* O vacancy near the a-HfO2/monolayer-MoS2 interface, 5.0 Å from interface 2 in a-HfO2, coordinated by 3 Hf: HSE06+D3(BJ) (remark: one site in one model; one charge is only metastable; this method missed its lab check) vertical 0 → +1 transition level above the valence band maximum of monolayer MoS2 1.80 eV, E_relax after vertical transition (0 → +1) 0.99 eV, mass-weighted displacement ΔQ between charge states +1 and 0 4.3 amu^½ Å